At the transition-state theory on optB88-vdW//r2SCAN+rVV10 (no better than guessing on published processes) level, the initial uptake of (cyclopentadienyl)tris(dimethylamido)hafnium after the inhibitor iodoethane (100 Pa; a full layer wherever it stays) on bare Ru(0001) vs. a-HfO2 (6.7 OH/nm²) (precursor at 10 Pa) (remark: r2SCAN+rVV10 missed its lab check on sticking probabilities; first steps on ideal surfaces, not a film's selectivity; one patch of a glass that a learned potential made; this approach missed its lab check on selectivity; uptake on HfO2 is rough; uptake on Ru(0001) may be too high) shows a log10 of the Ru(0001)/HfO2 uptake rate ratio at 150 °C of -1.6 and a log10 of the Ru(0001)/HfO2 uptake rate ratio at 250 °C of -1.3.